Relaxed structures from a DFT study of interstitial H in amorphous In-Ga-Mg oxide (In:Ga:Mg = 1:1:1)

They can include metastable forms and reference structures, such as a clean host or a free molecule. Learned potentials proposed many of the starting structures, and made any amorphous part.

A periodic cell (Ga22HIn22Mg22O88, charge +1), relaxed in r2SCAN:
155
Lattice="12.4219 0 0 0 12.4219 0 0 0 12.4219" pbc="T T T"
Mg 9.694 9.172 0.023
In 1.614 1.204 0.055
O 8.837 7.296 0.069
O 9.488 2.45 0.217
Mg 10.484 0.206 0.41
O 3.51 6.952 0.5
O 11.011 10.669 0.479
O 0.938 6.049 0.697
Mg 7.213 8.099 0.803
O 7.969 9.975 0.777
Ga 8.283 3.638 0.911
O 11.086 8.091 1.186
O 5.326 8.62 1.246
O 1.303 11.684 1.223
In 5.146 0.991 1.351
O 6.042 11.61 1.406
Mg 1.932 7.819 1.486
Mg 5.224 3.949 1.658
O 5.954 5.738 1.75
O 6.853 2.794 1.805
Mg 9.767 6.74 1.827
Ga 4.682 7.046 1.943
O 11.943 3.442 1.974
O 1.743 1.74 2.115
O 8.896 4.869 2.175
Mg 0.527 5.139 2.311
Mg 4.747 10.223 2.259
O 10.886 0.039 2.487
In 10.954 10.237 2.517
Ga 7.44 10.957 2.471
O 2.466 4.677 2.65
O 2.795 9.522 2.627
O 4.436 2.462 2.686
O 8.199 7.629 2.731
Ga 2.213 11.3 2.733
O 3.935 12.053 2.912
In 0.033 1.225 3.089
Ga 2.668 2.936 3.089
O 11.249 5.987 3.054
In 10.475 3.953 3.344
In 7.294 5.852 3.348
O 1.389 7.085 3.329
O 9.044 10.559 3.383
O 7.447 0.288 3.494
O 6.223 9.963 3.498
Ga 7.286 2.304 3.557
O 4.088 7.037 3.634
Mg 9.416 0.205 3.719
O 9.134 2.295 3.734
Ga 12.08 7.376 3.907
O 11.698 9.151 4.063
O 1.24 12.023 4.138
Ga 2.653 5.718 4.244
Mg 2.779 8.447 4.332
In 7.671 8.868 4.416
In 4.088 0.948 4.525
O 7.024 4.098 4.466
O 11.708 2.393 4.623
O 2.57 2.349 4.845
O 6.024 1.794 4.968
O 4.131 4.639 5.09
O 6.783 6.976 5.093
O 9.995 4.525 5.35
O 1.357 4.627 5.465
In 7.273 0.107 5.733
O 9.401 0.309 5.713
Ga 5.632 3.56 5.69
O 2.751 6.967 5.678
In 9.802 2.432 5.804
O 11.902 7.121 5.763
O 3.081 9.72 5.846
O 9.146 8.826 5.915
In 4.909 6.541 5.958
O 6.844 10.546 6.059
In 1.722 11.338 6.062
Mg 0.365 2.876 6.189
H 9.083 7.869 6.186
Mg 11.203 9.054 6.155
Mg 4.858 10.591 6.189
Mg 7.935 4.936 6.277
O 3.824 12.36 6.28
Ga 2.86 3.695 6.381
Ga 10.801 5.765 6.467
O 12.129 10.788 6.526
O 8.086 2.999 6.846
O 9.115 6.36 6.901
O 4.502 2.83 7.025
O 6.049 4.918 7.005
In 1.235 6.305 6.973
In 10.806 12.173 7.234
O 11.223 1.982 7.275
Mg 8.082 9.833 7.404
O 1.764 2.469 7.554
O 4.548 7.576 7.719
O 6.845 0.537 7.762
O 2.786 4.988 7.811
O 11.955 5.269 7.805
Mg 3.541 1.303 7.954
O 10.67 8.301 8.056
In 3.146 9.254 8.086
O 5.006 10.261 8.133
O 9.331 11.114 8.19
O 2.094 11.284 8.153
Ga 7.649 2.134 8.382
O 1.714 7.781 8.398
Ga 5.101 4.064 8.528
Ga 9.151 7.276 8.497
O 7.648 8.28 8.494
Ga 5.847 11.743 8.814
Ga 11.016 2.013 9.144
Mg 3.369 6.411 9.063
O 11.7 0.233 9.16
In 5.878 7.706 9.306
O 6.404 2.988 9.424
In 1.697 3.708 9.435
Ga 0.779 11.614 9.373
O 4.515 0.373 9.522
O 9.167 1.886 9.456
O 3.685 3.021 9.494
O 5.154 5.608 9.627
O 9.45 5.947 9.691
Ga 11.267 8.847 9.667
Mg 11.402 5.439 9.753
O 11.866 3.426 9.946
O 7.15 10.976 9.896
O 0.254 9.949 10.022
Ga 9.06 11.113 9.991
O 3.602 8.207 10.219
O 1.965 5.697 10.328
Mg 1.524 7.805 10.402
O 11.935 7.292 10.5
O 9.788 9.497 10.536
In 4.943 2.183 10.879
Mg 3.641 11.795 10.986
O 1.69 11.968 10.953
Mg 8.356 1.595 11.258
O 6.114 7.51 11.398
Mg 5.896 5.432 11.476
Ga 9.088 5.825 11.476
O 9.011 12.186 11.49
O 1.507 3.263 11.742
O 4.758 10.375 11.651
Ga 4.539 8.514 11.847
O 6.481 1.122 11.87
O 7.705 4.647 11.879
In 6.778 11.256 11.919
O 10.859 5.314 11.995
In 0.536 10.483 12.146
O 3.724 0.967 12.24
O 11.979 1.243 12.207
O 4.588 4.065 12.234
In 2.613 5.032 12.207
In 11.619 3.289 12.264
O 1.164 8.539 12.274
Ga 12.029 7.069 12.367

A periodic cell (Ga22HIn22Mg22O88, charge +1), relaxed in HSE06:
155
Lattice="12.4219 0 0 0 12.4219 0 0 0 12.4219" pbc="T T T"
Mg 9.697 9.174 0.031
In 1.6 1.204 0.063
O 8.829 7.301 0.074
O 9.484 2.478 0.2
Mg 10.515 0.186 0.411
O 3.512 6.939 0.493
O 11.035 10.658 0.505
O 0.941 6.043 0.688
Mg 7.216 8.109 0.809
O 7.96 9.985 0.774
Ga 8.289 3.658 0.908
O 11.084 8.072 1.164
O 5.325 8.607 1.238
O 1.329 11.676 1.216
In 5.105 0.972 1.345
O 6.043 11.623 1.415
Mg 1.934 7.796 1.478
Mg 5.254 3.935 1.62
O 6.878 2.803 1.809
O 5.946 5.726 1.773
Mg 9.763 6.746 1.832
Ga 4.678 7.034 1.933
O 11.915 3.472 1.958
O 1.71 1.746 2.123
O 8.898 4.875 2.186
Mg 0.511 5.142 2.299
Mg 4.759 10.212 2.26
O 10.909 0.04 2.508
In 10.945 10.25 2.532
Ga 7.443 10.97 2.475
O 4.431 2.472 2.634
O 2.814 9.531 2.634
O 2.432 4.676 2.669
O 8.193 7.619 2.739
Ga 2.228 11.299 2.733
O 3.941 12.068 2.921
Ga 2.674 2.936 3.071
O 11.247 5.994 3.065
In 0.056 1.195 3.152
In 10.476 3.958 3.344
O 1.384 7.102 3.329
In 7.288 5.844 3.351
O 9.046 10.573 3.372
O 7.461 0.296 3.51
O 6.239 9.964 3.489
Ga 7.298 2.305 3.555
O 4.067 7.034 3.613
Mg 9.424 0.212 3.724
O 9.146 2.3 3.745
Ga 12.082 7.38 3.911
O 11.672 9.146 4.056
O 1.264 12.009 4.15
Ga 2.651 5.726 4.239
Mg 2.793 8.446 4.328
In 7.656 8.852 4.404
In 4.085 0.945 4.541
O 7.039 4.098 4.476
O 11.728 2.394 4.637
O 2.606 2.362 4.827
O 6.014 1.799 4.955
O 4.136 4.655 5.093
O 6.743 6.991 5.065
O 10.022 4.512 5.357
O 1.361 4.631 5.482
In 7.281 0.116 5.735
O 9.402 0.311 5.72
Ga 5.624 3.569 5.673
O 2.755 6.966 5.674
In 9.815 2.426 5.803
O 11.904 7.129 5.766
O 9.12 8.827 5.906
O 3.086 9.718 5.851
In 4.905 6.535 5.964
Mg 11.188 9.058 6.147
O 6.825 10.571 6.062
In 1.715 11.312 6.074
Mg 0.342 2.912 6.226
H 9.065 7.875 6.177
Mg 4.843 10.613 6.216
Mg 7.949 4.902 6.29
O 3.796 12.368 6.289
Ga 2.857 3.704 6.378
Ga 10.805 5.774 6.46
O 12.108 10.799 6.498
O 8.116 2.987 6.861
O 9.112 6.356 6.886
O 4.502 2.843 7.016
O 6.059 4.911 6.995
In 1.245 6.304 6.977
In 10.796 12.163 7.242
O 11.214 1.973 7.281
Mg 8.067 9.841 7.396
O 1.765 2.488 7.558
O 4.562 7.575 7.718
O 6.842 0.541 7.759
O 2.792 4.993 7.811
O 11.956 5.277 7.795
Mg 3.552 1.332 7.954
O 10.658 8.314 8.058
In 3.155 9.24 8.092
O 4.996 10.273 8.144
O 9.32 11.113 8.199
O 2.064 11.22 8.155
Ga 7.66 2.127 8.391
O 1.73 7.77 8.399
Ga 5.111 4.058 8.518
Ga 9.146 7.28 8.477
O 7.642 8.283 8.488
Ga 5.844 11.752 8.817
O 11.715 0.232 9.139
Ga 11.017 2.006 9.148
Mg 3.375 6.41 9.06
In 5.887 7.684 9.297
O 6.403 2.979 9.416
In 1.711 3.709 9.44
Ga 0.775 11.596 9.385
O 4.506 0.376 9.519
O 9.169 1.873 9.469
O 3.694 3.02 9.488
O 5.168 5.606 9.609
Mg 11.392 5.431 9.742
O 9.447 5.969 9.687
Ga 11.259 8.835 9.677
O 11.873 3.422 9.938
O 7.142 11.007 9.917
O 0.225 9.952 10.047
Ga 9.051 11.103 10.002
O 3.604 8.209 10.216
O 1.985 5.683 10.326
Mg 1.534 7.784 10.404
O 11.945 7.282 10.493
O 9.785 9.492 10.545
In 4.944 2.178 10.87
Mg 3.633 11.8 10.986
O 1.684 11.959 10.958
Mg 8.364 1.573 11.275
O 6.106 7.51 11.381
Mg 5.894 5.434 11.459
Ga 9.087 5.841 11.471
O 9.032 12.177 11.501
O 1.512 3.26 11.739
O 4.749 10.381 11.665
Ga 4.542 8.516 11.838
O 6.468 1.116 11.87
O 7.702 4.674 11.886
In 6.761 11.255 11.93
O 10.857 5.313 11.972
O 3.708 0.977 12.229
O 11.977 1.253 12.199
O 4.589 4.073 12.214
In 2.614 5.025 12.2
In 0.555 10.466 12.159
In 11.608 3.289 12.266
O 1.174 8.531 12.272
Ga 12.024 7.051 12.357

A periodic cell (Ga22In22Mg22O88), relaxed in r2SCAN:
154
Lattice="12.4219 0 0 0 12.4219 0 0 0 12.4219" pbc="T T T"
In 1.607 1.173 0.071
O 8.84 7.294 0.086
Mg 9.727 9.173 0.072
O 9.516 2.438 0.215
Mg 10.524 0.229 0.432
O 3.523 6.936 0.513
O 11.05 10.687 0.513
O 0.951 6.014 0.682
Mg 7.219 8.075 0.816
O 7.97 9.936 0.765
Ga 8.317 3.64 0.888
O 11.134 8.054 1.135
O 1.34 11.642 1.216
O 5.334 8.603 1.262
In 5.153 0.932 1.354
Mg 1.929 7.795 1.473
O 6.056 11.553 1.454
Mg 5.286 3.927 1.605
O 6.9 2.78 1.772
O 5.972 5.727 1.753
Mg 9.801 6.728 1.81
O 11.978 3.438 1.987
Ga 4.697 7.026 1.958
O 1.764 1.72 2.126
O 8.925 4.86 2.153
Mg 0.556 5.14 2.326
Mg 4.812 10.167 2.367
O 10.981 0.133 2.524
Ga 7.5 10.896 2.479
O 4.484 2.453 2.63
O 2.506 4.677 2.614
In 11.086 10.355 2.561
O 8.252 7.589 2.745
O 2.822 9.513 2.657
Ga 2.237 11.29 2.739
Ga 2.734 2.934 3.042
O 11.272 5.989 3.047
O 3.967 12.02 2.958
In 0.099 1.309 3.238
In 10.489 3.951 3.333
In 7.33 5.811 3.337
O 1.402 7.059 3.312
O 9.151 10.646 3.282
O 7.445 0.285 3.505
Ga 7.282 2.277 3.537
O 6.366 9.854 3.531
Mg 9.43 0.224 3.701
O 9.141 2.294 3.713
O 4.108 7.046 3.651
Ga 12.093 7.388 3.891
O 11.812 9.178 4.039
O 1.261 12.027 4.143
Ga 2.667 5.711 4.232
Mg 2.767 8.447 4.348
O 6.99 4.05 4.431
In 7.829 8.761 4.493
In 4.078 0.915 4.563
O 11.712 2.501 4.718
O 2.613 2.355 4.794
O 5.995 1.773 4.968
O 4.117 4.635 5.071
O 6.827 6.867 5.112
O 9.915 4.56 5.28
O 1.357 4.648 5.416
In 7.263 0.125 5.749
O 9.387 0.341 5.708
Ga 5.598 3.539 5.672
O 2.745 6.969 5.668
O 11.88 7.129 5.746
In 9.746 2.466 5.798
In 4.911 6.534 5.939
O 9.188 9.12 5.909
O 3.045 9.725 5.872
Mg 11.104 9.074 6.139
In 1.678 11.343 6.085
Mg 7.865 4.963 6.245
O 6.712 10.65 6.181
Ga 2.811 3.662 6.341
Mg 4.784 10.619 6.305
O 3.741 12.373 6.336
Mg 0.164 3.157 6.413
Ga 10.725 5.804 6.4
O 12.094 10.817 6.514
O 8.033 3.011 6.848
In 1.215 6.299 6.931
O 4.457 2.816 7.009
O 6 4.893 6.988
O 9.079 6.225 6.993
In 10.767 12.19 7.236
O 11.113 2.025 7.327
Mg 8.12 9.878 7.331
O 1.693 2.503 7.549
O 11.941 5.1 7.638
O 4.526 7.586 7.689
O 6.835 0.569 7.798
O 2.758 4.975 7.785
Mg 3.518 1.319 7.979
O 10.698 8.255 8.058
In 3.083 9.233 8.105
O 4.943 10.237 8.248
O 2.049 11.234 8.177
O 9.318 11.151 8.24
Ga 7.634 2.162 8.407
Ga 9.103 7.328 8.413
O 1.686 7.728 8.401
Ga 5.067 4.06 8.51
O 7.622 8.358 8.484
Ga 5.863 11.736 8.822
Mg 3.372 6.397 9.026
O 11.698 0.254 9.153
Ga 10.974 2.014 9.191
In 5.839 7.808 9.287
O 6.372 3.01 9.438
In 1.696 3.706 9.445
Ga 0.74 11.599 9.39
O 4.513 0.366 9.527
O 9.13 1.914 9.509
O 3.664 2.987 9.484
Mg 11.35 5.428 9.626
O 5.142 5.618 9.583
O 9.451 6.039 9.692
Ga 11.255 8.796 9.68
O 11.844 3.456 9.945
O 7.145 10.983 9.936
O 0.22 9.932 10.032
Ga 9.059 11.085 10.032
O 3.597 8.186 10.21
O 2.008 5.673 10.332
Mg 1.538 7.744 10.411
O 11.966 7.229 10.471
O 9.803 9.473 10.573
In 4.938 2.158 10.877
Mg 3.632 11.768 10.973
O 1.681 11.947 10.953
Mg 8.352 1.546 11.298
Mg 5.916 5.422 11.396
O 6.102 7.507 11.379
Ga 9.085 5.853 11.458
O 9.042 12.163 11.528
O 1.518 3.247 11.746
O 4.739 10.347 11.657
O 6.468 1.077 11.886
O 7.718 4.651 11.861
Ga 4.525 8.488 11.863
In 6.752 11.201 11.948
O 10.838 5.307 12.031
O 11.989 1.251 12.143
In 0.555 10.438 12.144
O 3.72 0.94 12.245
O 4.616 4.058 12.196
In 2.64 5.009 12.215
O 1.221 8.518 12.247
In 11.644 3.297 12.266
Ga 12.01 6.978 12.336

A periodic cell (Ga22In22Mg22O88), relaxed in HSE06:
154
Lattice="12.4219 0 0 0 12.4219 0 0 0 12.4219" pbc="T T T"
In 1.602 1.175 0.077
O 8.83 7.292 0.095
Mg 9.728 9.172 0.074
O 9.512 2.462 0.196
Mg 10.551 0.202 0.427
O 3.527 6.916 0.508
O 11.075 10.669 0.536
O 0.954 6.015 0.665
Mg 7.221 8.085 0.826
O 7.961 9.945 0.762
Ga 8.323 3.657 0.886
O 11.133 8.027 1.101
O 1.365 11.644 1.218
O 5.331 8.589 1.257
In 5.115 0.917 1.354
Mg 1.926 7.767 1.457
O 6.056 11.565 1.464
Mg 5.311 3.915 1.57
O 6.923 2.794 1.782
O 5.963 5.715 1.777
Mg 9.795 6.738 1.822
O 11.949 3.474 1.958
Ga 4.691 7.014 1.953
O 1.735 1.738 2.129
O 8.93 4.866 2.163
Mg 0.541 5.146 2.306
Mg 4.823 10.156 2.37
O 10.996 0.131 2.538
Ga 7.5 10.906 2.485
O 4.474 2.468 2.58
O 2.471 4.678 2.636
In 11.072 10.368 2.576
O 2.848 9.528 2.673
Ga 2.255 11.29 2.742
O 8.244 7.58 2.758
Ga 2.737 2.938 3.031
O 3.973 12.044 2.968
O 11.271 5.999 3.054
In 0.119 1.272 3.27
In 10.496 3.953 3.332
In 7.325 5.801 3.34
O 1.399 7.076 3.309
O 9.151 10.676 3.266
O 7.454 0.301 3.524
Ga 7.293 2.281 3.538
O 6.378 9.855 3.527
O 4.09 7.04 3.638
Mg 9.434 0.237 3.705
O 9.151 2.303 3.725
Ga 12.098 7.389 3.899
O 11.777 9.17 4.026
Ga 2.66 5.718 4.231
O 1.286 12.017 4.156
Mg 2.784 8.446 4.346
O 7.007 4.05 4.447
In 7.802 8.739 4.494
In 4.066 0.913 4.587
O 11.733 2.485 4.709
O 2.636 2.369 4.784
O 5.978 1.781 4.958
O 4.12 4.649 5.077
O 6.789 6.877 5.088
O 9.964 4.54 5.291
O 1.361 4.651 5.438
In 7.266 0.137 5.75
O 9.385 0.345 5.716
Ga 5.59 3.546 5.659
O 2.744 6.969 5.668
In 9.765 2.459 5.796
O 11.882 7.136 5.751
In 4.905 6.527 5.947
O 9.155 9.124 5.898
O 3.049 9.724 5.878
Mg 11.074 9.078 6.13
In 1.665 11.31 6.096
O 6.691 10.679 6.184
Ga 2.813 3.676 6.347
Mg 7.878 4.927 6.263
Mg 4.768 10.643 6.324
O 3.71 12.382 6.349
Mg 0.177 3.146 6.403
Ga 10.738 5.803 6.404
O 12.069 10.824 6.481
O 8.067 2.999 6.86
In 1.225 6.302 6.942
O 4.456 2.828 7.004
O 6.008 4.884 6.982
O 9.081 6.22 6.974
In 10.755 12.177 7.24
O 11.122 2.016 7.317
Mg 8.099 9.886 7.325
O 1.701 2.521 7.555
O 11.946 5.131 7.655
O 4.542 7.584 7.688
O 6.832 0.576 7.796
O 2.767 4.983 7.788
Mg 3.526 1.342 7.979
O 10.681 8.276 8.06
In 3.1 9.222 8.11
O 2.014 11.178 8.176
O 9.306 11.15 8.246
O 4.929 10.261 8.251
Ga 7.645 2.155 8.413
Ga 9.098 7.332 8.389
O 1.705 7.725 8.406
Ga 5.076 4.053 8.506
O 7.611 8.352 8.474
Ga 5.859 11.747 8.824
Mg 3.378 6.396 9.028
O 11.711 0.255 9.128
Ga 10.98 2.01 9.179
In 5.852 7.764 9.284
O 6.372 3 9.432
In 1.706 3.707 9.444
Ga 0.734 11.586 9.403
O 4.505 0.372 9.528
O 9.137 1.905 9.513
O 3.673 2.991 9.483
Mg 11.34 5.421 9.635
O 5.157 5.615 9.572
O 9.446 6.06 9.686
Ga 11.244 8.79 9.688
O 11.854 3.445 9.935
O 7.137 11.017 9.955
Ga 9.049 11.076 10.04
O 0.182 9.945 10.061
O 3.612 8.181 10.206
O 2.022 5.661 10.329
Mg 1.549 7.731 10.418
O 11.976 7.229 10.464
O 9.79 9.466 10.578
In 4.941 2.152 10.87
Mg 3.628 11.771 10.974
O 1.679 11.942 10.957
Mg 8.361 1.528 11.308
Mg 5.91 5.423 11.391
Ga 9.076 5.867 11.449
O 6.098 7.503 11.369
O 9.066 12.158 11.532
O 1.522 3.244 11.739
O 4.732 10.35 11.671
O 6.458 1.075 11.892
O 7.714 4.672 11.868
Ga 4.528 8.486 11.856
O 10.837 5.297 11.981
In 6.732 11.199 11.959
O 3.71 0.946 12.237
O 11.992 1.253 12.151
O 4.615 4.064 12.18
In 2.64 5.001 12.203
O 1.263 8.531 12.241
In 0.577 10.428 12.16
In 11.631 3.287 12.26
Ga 11.99 6.941 12.318

A periodic cell (Ga22HIn22Mg22O88, charge +1), relaxed in r2SCAN:
155
Lattice="12.4219 0 0 0 12.4219 0 0 0 12.4219" pbc="T T T"
In 1.602 1.19 0.065
O 8.825 7.309 0.122
Mg 9.732 9.185 0.083
O 9.517 2.461 0.215
Mg 10.516 0.265 0.426
O 3.524 6.969 0.486
O 11.034 10.712 0.498
O 0.946 6.033 0.683
Mg 7.218 8.112 0.841
O 8.006 9.961 0.835
Ga 8.324 3.67 0.891
O 11.12 8.077 1.16
O 1.297 11.648 1.234
O 5.345 8.604 1.261
In 5.139 0.932 1.365
Mg 1.926 7.811 1.472
O 6.087 11.574 1.477
Mg 5.293 3.934 1.583
O 5.972 5.738 1.75
O 6.916 2.805 1.783
Mg 9.783 6.768 1.862
Ga 4.687 7.028 1.947
O 11.975 3.457 1.995
O 1.779 1.736 2.116
O 8.928 4.886 2.167
Mg 0.561 5.159 2.332
Mg 4.802 10.193 2.322
O 10.991 0.158 2.505
In 11.128 10.386 2.541
Ga 7.531 10.911 2.526
O 4.501 2.468 2.638
O 2.509 4.689 2.623
O 2.828 9.528 2.648
Ga 2.234 11.302 2.734
O 8.206 7.6 2.835
O 3.962 12.04 2.939
Ga 2.749 2.946 3.043
O 11.27 6.011 3.068
In 0.111 1.335 3.219
In 10.492 3.972 3.349
In 7.305 5.785 3.346
O 1.41 7.078 3.318
O 9.203 10.679 3.364
O 7.476 0.281 3.517
Ga 7.285 2.291 3.541
O 6.32 9.91 3.539
O 4.1 7.047 3.634
Mg 9.464 0.28 3.698
O 9.141 2.313 3.727
Ga 12.107 7.412 3.892
O 11.824 9.208 4.046
O 1.275 12.045 4.147
Ga 2.691 5.724 4.232
Mg 2.796 8.452 4.343
O 7.004 4.053 4.462
In 4.087 0.919 4.563
In 7.55 8.676 4.576
O 11.707 2.493 4.714
O 2.62 2.354 4.793
H 9.398 10.039 4.917
O 6.015 1.765 4.97
O 4.125 4.631 5.092
O 6.749 6.842 5.163
O 9.927 4.557 5.313
O 1.362 4.655 5.425
In 7.27 0.098 5.727
O 9.405 0.317 5.714
Ga 5.608 3.528 5.691
O 2.763 6.977 5.682
O 9.288 9.375 5.655
In 9.749 2.461 5.806
O 11.893 7.155 5.753
O 3.071 9.729 5.885
In 4.866 6.477 6.076
O 6.784 10.554 6.142
In 1.722 11.373 6.078
Mg 11.255 9.075 6.176
Ga 2.814 3.657 6.349
Mg 7.885 4.95 6.286
Mg 4.828 10.588 6.32
O 3.812 12.352 6.339
Mg 0.173 3.156 6.391
Ga 10.734 5.823 6.403
O 12.136 10.84 6.534
O 8.043 2.996 6.863
In 1.234 6.285 6.947
O 9.072 6.345 6.901
O 4.46 2.799 7.016
O 6.019 4.862 7.015
In 10.828 12.241 7.247
O 11.122 2.044 7.332
Mg 8.249 9.949 7.326
O 1.69 2.515 7.535
O 11.923 5.147 7.665
O 6.872 0.505 7.784
O 2.785 4.991 7.789
O 4.524 7.621 7.764
Mg 3.523 1.311 8.005
O 10.589 8.381 8.016
In 3.026 9.236 8.086
O 2.086 11.263 8.177
O 7.631 8.413 8.333
O 5 10.196 8.292
O 9.368 11.214 8.262
Ga 7.647 2.124 8.407
Ga 9.064 7.323 8.422
O 1.614 7.766 8.38
Ga 5.06 4.015 8.535
Ga 5.89 11.746 8.866
Mg 3.438 6.407 9.081
O 11.745 0.292 9.156
Ga 10.989 2.035 9.204
In 5.822 8.295 9.274
O 6.367 2.932 9.436
In 1.7 3.719 9.443
Ga 0.767 11.617 9.392
O 4.53 0.34 9.539
O 9.144 1.904 9.513
O 3.624 2.902 9.481
O 5.08 5.509 9.608
Mg 11.352 5.443 9.668
O 9.431 6.057 9.683
Ga 11.229 8.829 9.653
O 11.856 3.475 9.947
O 7.147 10.899 9.95
O 0.2 9.959 10.011
Ga 9.066 11.1 10.046
O 3.537 8.269 10.214
O 1.987 5.7 10.322
Mg 1.507 7.764 10.39
O 11.928 7.272 10.457
O 9.779 9.478 10.578
In 4.923 2.177 10.905
Mg 3.645 11.769 10.997
O 1.694 11.94 10.966
Mg 8.336 1.589 11.301
Mg 5.922 5.469 11.335
O 6.091 7.602 11.276
Ga 9.084 5.881 11.469
O 8.997 12.18 11.538
O 4.778 10.361 11.669
O 1.515 3.267 11.753
O 6.461 1.086 11.899
O 7.718 4.679 11.861
Ga 4.506 8.5 11.866
O 10.847 5.334 11.988
In 6.795 11.238 11.98
O 11.985 1.272 12.127
In 0.542 10.455 12.133
O 4.612 4.074 12.19
In 2.637 5.029 12.2
O 1.172 8.519 12.249
O 3.712 0.94 12.256
In 11.654 3.323 12.268
Ga 12.015 7.024 12.339

A periodic cell (Ga22HIn22Mg22O88, charge +1), relaxed in HSE06:
155
Lattice="12.4219 0 0 0 12.4219 0 0 0 12.4219" pbc="T T T"
In 1.594 1.196 0.067
O 8.803 7.325 0.138
Mg 9.735 9.185 0.082
O 9.512 2.496 0.191
Mg 10.546 0.235 0.422
O 3.532 6.961 0.47
O 11.063 10.695 0.518
O 0.954 6.027 0.67
Ga 8.329 3.697 0.882
O 8.018 9.991 0.857
Mg 7.262 8.145 0.961
O 11.111 8.055 1.14
O 5.362 8.583 1.248
O 1.332 11.646 1.227
In 5.096 0.914 1.362
Mg 5.322 3.921 1.538
Mg 1.933 7.783 1.461
O 6.092 11.591 1.493
O 6.943 2.82 1.788
O 5.963 5.719 1.784
Mg 9.785 6.76 1.863
Ga 4.686 7.012 1.929
O 11.947 3.48 1.971
O 1.755 1.748 2.118
O 8.93 4.89 2.181
Mg 0.545 5.156 2.311
Mg 4.82 10.178 2.314
O 11.005 0.149 2.518
Ga 7.535 10.944 2.549
O 4.494 2.483 2.581
O 2.471 4.685 2.644
In 11.104 10.387 2.554
O 2.857 9.538 2.657
Ga 2.254 11.299 2.734
O 8.202 7.585 2.849
O 3.971 12.058 2.949
Ga 2.754 2.946 3.029
O 11.272 6.012 3.074
In 0.129 1.299 3.242
In 10.499 3.971 3.348
O 1.405 7.097 3.316
In 7.301 5.768 3.356
O 9.205 10.7 3.38
O 7.494 0.297 3.536
Ga 7.298 2.295 3.537
O 6.341 9.899 3.524
O 4.076 7.042 3.604
Mg 9.479 0.292 3.714
O 9.153 2.319 3.741
Ga 12.108 7.41 3.897
O 11.789 9.198 4.036
Ga 2.686 5.73 4.223
O 1.307 12.035 4.158
Mg 2.814 8.448 4.339
O 7.023 4.045 4.478
In 4.072 0.908 4.586
In 7.535 8.659 4.573
O 11.725 2.47 4.706
O 2.645 2.364 4.78
H 9.364 10.041 4.91
O 5.995 1.767 4.955
O 4.127 4.64 5.093
O 6.711 6.852 5.141
O 9.97 4.539 5.322
O 1.362 4.653 5.446
O 9.249 9.378 5.645
In 7.271 0.125 5.737
O 9.401 0.327 5.729
Ga 5.597 3.531 5.674
O 2.767 6.97 5.675
In 9.77 2.459 5.809
O 11.89 7.159 5.754
O 3.074 9.723 5.895
In 4.86 6.461 6.086
O 6.758 10.598 6.139
In 1.709 11.338 6.086
Mg 11.229 9.075 6.165
Mg 7.897 4.909 6.307
Mg 4.811 10.608 6.348
Mg 0.19 3.133 6.376
Ga 2.814 3.668 6.35
Ga 10.744 5.822 6.409
O 3.78 12.356 6.354
O 12.112 10.847 6.5
O 8.075 2.978 6.877
O 9.07 6.323 6.897
O 4.457 2.807 7.01
O 6.025 4.849 7.002
In 1.24 6.283 6.951
O 11.132 2.033 7.327
Mg 8.225 9.977 7.314
In 10.82 12.23 7.255
O 1.696 2.528 7.54
O 11.925 5.183 7.684
O 6.866 0.51 7.791
O 2.792 4.995 7.787
O 4.528 7.618 7.757
Mg 3.528 1.331 8.007
O 10.586 8.388 8.016
In 3.029 9.222 8.098
O 2.052 11.204 8.174
O 7.632 8.427 8.308
O 5.005 10.193 8.306
O 9.359 11.216 8.269
Ga 7.656 2.118 8.418
Ga 9.061 7.332 8.399
O 1.625 7.754 8.378
Ga 5.061 4.006 8.526
Ga 5.887 11.75 8.876
O 11.758 0.292 9.138
Mg 3.439 6.407 9.079
Ga 10.994 2.033 9.197
In 5.83 8.284 9.24
O 6.364 2.925 9.431
In 1.706 3.72 9.44
Ga 0.763 11.603 9.405
O 4.518 0.334 9.538
O 9.15 1.892 9.519
O 3.627 2.9 9.479
O 5.082 5.502 9.581
Mg 11.339 5.446 9.672
O 9.425 6.094 9.686
Ga 11.223 8.822 9.659
O 11.857 3.472 9.941
O 0.172 9.966 10.037
O 7.144 10.932 9.976
Ga 9.059 11.095 10.055
O 3.52 8.287 10.209
O 1.998 5.687 10.315
Mg 1.513 7.75 10.391
O 11.934 7.27 10.455
O 9.775 9.476 10.581
In 4.924 2.173 10.896
Mg 3.642 11.77 11.004
O 1.692 11.935 10.97
O 6.067 7.602 11.213
Mg 8.346 1.57 11.315
Mg 5.918 5.482 11.303
Ga 9.073 5.913 11.468
O 9.02 12.175 11.548
O 1.515 3.266 11.743
O 4.771 10.37 11.701
Ga 4.521 8.5 11.846
O 6.45 1.082 11.9
O 7.709 4.716 11.868
O 10.836 5.34 11.971
In 6.787 11.237 12
O 11.986 1.279 12.138
In 0.566 10.444 12.147
O 3.7 0.952 12.245
O 4.612 4.086 12.165
In 2.638 5.022 12.183
In 11.636 3.322 12.262
Ga 12.014 7.013 12.332
O 1.176 8.513 12.253
